DFT results

Q: What does PBEsol give for the band of the O-H stretch of hydrogen-bonded OH bonded to Si (one mode per cell) at the reacting site after the step O-HfCl2(OH)* + H2O → O-HfCl(OH)2* + HCl (earlier: HfCl4 binds at O-H and loses Cl as HCl, then H2O replaces the grafted group's Cl with OH, releasing HCl) on α-cristobalite SiO₂(101) slab bearing 4.9 single silanols (≡Si-OH) per square nanometer of surface (lateral cell size 1.6 nm²) (remark: not checked against measurements; the product may have lower forms)?
A: The surface-normal component of the infrared intensity per cell is 340 km/mol.

Q: What does r²SCAN on r²SCAN+rVV10 geometries give for Br-doped γ-InSe (space group R3m), 2% Br on the Se sublattice, 3.4×10²⁰ cm⁻³ (bulk layered crystal, ordered array of neutral dopants, site bonded to 3 In in the upper half of its layer (along z), undoped r2SCAN+rVV10 lattice, site symmetry 3m, no SOC) (remark: the same calculation in HSE06 missed its lab check; another form is close in energy, and other methods may prefer it)?
A: The calculated ΔEg on doping (host-like band edges) is -0.012 eV.

Task: estimate the r2SCAN result for BAs (F-43m) (in biaxial tension in (111), equal strains in the plane, free along its normal) (remark: not checked against measurements).
Answer: first-peak true stress of the perfect crystal in biaxial tension 27.8 GPa, biaxial engineering strain at peak stress 18 % and ideal strength normalized by the biaxial modulus 0.074

Task: estimate the r2SCAN result for an O atom (bonded to 2 Ga and 1 Zn; 3.35 Å from the defect) at an O vacancy holding one H (charge +1; as H on metal; the missing O was bonded to 2 Ga and 2 Zn; nearest metals Ga at 1.8 Å, Ga at 2.1 Å, Zn at 2.4 Å, Zn at 2.4 Å and Zn at 3.5 Å) in amorphous Ga-Zn-O with Ga:Zn = 1:1 (remark: such values missed their lab check; a learned potential made the glass).
Answer: C_Q(¹⁷O) 2.26 MHz and quadrupole asymmetry parameter η 0.67